First-principles data

Compound & Symmetry & Theory & Average volume per atom [A^3/atom] \\
\hline
Cu4Fr3Rb & Pmmm & HSE06 & 43.6 \\
MoNi2Ru2 & Fmm2 & r2SCAN & 12.7 \\
In3Mg3Pd2Ru & P-62m & PET-OMat-S (machine-learned potential) & 19.0 \\
Ba3Ge2O9Si & R-3m & SevenNet-0 (machine-learned potential) & 13.3 \\
AgC2Na & P4/mmm & PBEsol & 18.2 \\
Au8Hf3Sc3 & Amm2 & PET-OMAD-S (machine-learned potential) & 18.5 \\
Al3V2 & Cmcm & r2SCAN & 14.4 \\
GaGe2Pd8 & Immm & PBEsol & 14.7 \\
Ca5ZnPb3 & P63/mcm & r2SCAN & 29.7 \\
NbIrCo & P63/mmc & SevenNet-0 (machine-learned potential) & 14.2 \\
AlGaHfTl & F222 & r2SCAN & 18.9 \\
Pb5SSe2Te2 & Imm2 & r2SCAN & 31.1 \\